formula  symmetry  case  theory  result
rhombohedral Pd₂Co₃  R3̄m, #166  under biaxial strain of +0.8% in the (001) plane  GGA-PBEsol  DOS within ~0.2 eV of EF 1.006 states/eV per atom; spin polarization near EF -69.42 %; highest spin magnetic moment among all atomic sites 1.896 Bohr magnetons; strain energy per atom 2.117 meV per atom; average in-plane stress (tensile positive) 3.385 GPa
Mn3Co2Ni  P-3m1  -  GGA-PBE  DOS within ~0.2 eV of EF 0.722 states/eV per atom; spin polarization near EF 84.52 %; highest spin magnetic moment among all atomic sites 3.099 Bohr magnetons
tetragonal Hf₂ZrC₃  I4/mmm, #139  at the lattice parameters of Hf₂TiC₃  r²SCAN  DOS within ~0.2 eV of EF 0.117 states/eV per atom
monoclinic ordered Zr₀.₂₅Ti₀.₇₅Si₀.₇₅Ge₀.₂₅  Pm, #6  -  r2SCAN+rVV10  DOS within ~0.2 eV of EF 0.260 states/eV per atom